Simulation summary

| compound | system | theory | remark | result |
|---|---|---|---|---|
| Si(100)-(2×1), with one H on each dimer atom | O atom (in C7H7O; bonded to C, and to Si of the surface) of reacted benzaldehyde (turned into C7H7O (with H from the slab, on Si)), coverage 0.85 per nm² | HSE06 ΔSCF on r²SCAN+rVV10 geometries | not checked against measurements; other products may be lower | core-level O 1s binding-energy shift (relative to O bonded to C in gaseous benzaldehyde) -1.16 eV |
| non-crystalline Si3N4 with 4.3 surface NH2 and 4.3 surface NH per square nanometer | reaction N-H* + RuO4 → N-RuO3(OH)*, 1.16 nm² surface unit cell, gas-phase pressure of 10 Pa | transition-state theory on HSE06-D3(BJ)//r²SCAN+rVV10 | r2SCAN+rVV10 missed its lab check on sticking probabilities; a lower path may exist; a spin crossing wasn't calculated; an electron probably moves on adsorption; its edge-sharing tetrahedra may be unusually reactive; its electronic state is in doubt; one patch of a glass that a learned potential made; the slab has a lower form; with estimated vibrations | log10 of the surface reaction rate constant relative to the adsorbed state, k in s⁻¹, T = 250 °C 1.0 |